First-principles data

compound, symmetry, case, theory, polarization anisotropy of the absorption onset [eV], α(589 nm) [per μm], theoretical maximum solar cell efficiency for a film 500 nm thick [%], electronic contribution to the relative permittivity at the independent-particle level, Abbe number Vd
olivine-type Ca2SiSe4, -, "gap: HSE06, wavelength: 589, thickness: 500", r2SCAN with independent particles and HSE06's gap, 0.11, 0.00, 0.4, 4.78, 17.2
O6 V1 Y3, Cmc21, "gap: HSE06, wavelength: 589, thickness: 500", r2SCAN+U with independent particles and HSE06's gap, 0.02, 0.00, 3.2, 3.85, 26.0